interstitial C at the Σ3 (112)[1-10] symmetric tilt grain boundary in L12 Al3Sc, most stable site, one solute atom per 1.64 nm²
functional: r2SCAN
shortest C-Al distance from the solute: 1.98 Å
shortest C-Sc distance from the solute: 2.18 Å
Voronoi volume of the C solute: 9.9 Å^3